First-principles data

Formula & System & Theory & Remark & Result \\
\hline
(0001)-oriented hexagonal La2O3 with a hydroxyl-terminated surface carrying 10.0 OH sites per nm² & (dimethylamino)trimethylsilane adsorbed, 1.20 nm² cell & transition-state theory on r²SCAN+rVV10 & not checked against measurements; the slab has a lower form; the surface has many forms, and lower ones may exist & activation energy for molecular desorption from the Arrhenius equation at 250 °C 0.68 eV; log10 of the attempt frequency for molecular desorption in s⁻¹ at 250 °C 18.0; log10 of the first-order rate constant for molecular desorption in s⁻¹ at 150 °C 9.9; log10 of the first-order rate constant for molecular desorption in s⁻¹ at 250 °C 11.5; log10 of the first-order rate constant for molecular desorption in s⁻¹ at 350 °C 12.5 \\
Ru(CO)2 adsorbed on Ru(0001) with a precoverage of 7.9 CO nm⁻² & 1.02 nm² cell & r²SCAN+rVV10//rev-vdW-DF2 & the same calculation in rev-vdW-DF2 missed its lab check on clean surfaces; an adsorbed state may be short-lived & formation energy referenced to solid Ru and gas-phase CH4, H2O and H2 4.28 eV; adsorption energy relative to that on the clean surface (positive = destabilized) 1.25 eV \\